HSE06 on r²SCAN geometries predicts that an O atom (bonded to 1 Ga and 2 Zn; 2.60 Å from the defect) at interstitial H (charge +1; as a hydroxyl; nearest metals Zn at 2.6 Å, In at 2.7 Å, In at 2.8 Å, Ga at 3.2 Å and Ga at 3.2 Å) in a-InGaZnO4 at a low density of 5.53 g/cm³ (remark: such values missed their lab check; a learned potential made the glass; includes a lasting rearrangement of the glass) has a ¹⁷O C_Q of 4.79 MHz.